| Formula | Symmetry | Theory | Formation energy [eV per atom] |
|---|---|---|---|
| CdZnSnSb2Se | P3m1 | r2SCAN+rVV10 | -0.25 |